DFT results

compound & symmetry & system & functional & remark & result \\
\hline
H2CuSO5 & P-1 & sheet, 1 layer & PBE+D3(BJ) & doubtful & m$_{h}$* (harmonic average over directions) 1.837 mₑ \\
cubic RbCsPtI$_{6}$ & F-43m & calcium-for-rubidium substitution (Ca$_\text{Rb}$), on 1 of 4 sublattice sites & PET-MAD-S 1.6 (machine-learned potential) & - & substitution energy E$_{sub}$ -0.9 eV \\
L12 Pt3Ni & Pm-3m & (111) surface, 6.7 Å film & PBE & not the ground state & surface energy γ 1.6 J/m² \\
monoclinic Ir$_{2}$B$_{3}$(100) slab & C2/m & 5.2 Å thick film & PBE & - & surface energy γ 1.6 J/m² \\